Calculations on the 119Sn Mössbauer parameters of Ca2Ni4AlSn3 in P-4m2, no. 115 with r²SCAN yield a mean isomer shift δ with respect to CaSnO3 or SnO2 of 1.72 mm/s.
Calculations on the 119Sn Mössbauer parameters of Ca4Au5Sn3 in Cm, no. 8 with r²SCAN yield a mean isomer shift δ with respect to CaSnO3 or SnO2 of 1.84 mm/s.
With r²SCAN, we obtain for the 119Sn Mössbauer parameters of Sr3Cu2Sn4 in C2/m, no. 12 a mean isomer shift δ with respect to CaSnO3 or SnO2 of 1.92 mm/s.
Calculations on the 119Sn Mössbauer parameters of Sn6Te5Se in C2/m, no. 12 with r2SCAN+rVV10 yield a mean isomer shift δ with respect to CaSnO3 or SnO2 of 3.52 mm/s.
Calculations on the 119Sn Mössbauer spectrum of Sc2Ta4Sn3C3 in C2/c with r²SCAN yield a mean isomer shift δ with respect to CaSnO3 or SnO2 of 1.98 mm/s.
Calculations on the 119Sn Mössbauer parameters of Sr2IrSn8 in P4/mmm, no. 123 with r²SCAN yield a mean isomer shift δ with respect to CaSnO3 or SnO2 of 2.45 mm/s.
Calculations on the 119Sn Mössbauer parameters of La2RhSn8 in P4/mmm, no. 123 with r²SCAN yield a mean isomer shift δ with respect to CaSnO3 or SnO2 of 2.37 mm/s.
With r²SCAN, we obtain for the 119Sn Mössbauer parameters of Ca3Pt2Sn7 in Cmmm, no. 65 a mean isomer shift δ with respect to CaSnO3 or SnO2 of 2.16 mm/s.
With r²SCAN, we obtain for the 119Sn Mössbauer parameters of BaMgSn6 in P4/mmm, no. 123 a mean isomer shift δ with respect to CaSnO3 or SnO2 of 2.37 mm/s.
With r2SCAN+rVV10, we obtain for the 119Sn Mössbauer parameters of ordered SnSe0.25S0.75 in Pmn21, no. 31 a mean isomer shift δ with respect to CaSnO3 or SnO2 of 3.41 mm/s.
With r²SCAN, we obtain for the 119Sn Mössbauer parameters of NiSn6Bi in C2/m, no. 12 a mean isomer shift δ with respect to CaSnO3 or SnO2 of 2.44 mm/s.
Calculations on the 119Sn Mössbauer spectrum of Sn5GeTe7 in C2/m with r2SCAN+rVV10 yield a mean isomer shift δ with respect to CaSnO3 or SnO2 of 3.09 mm/s.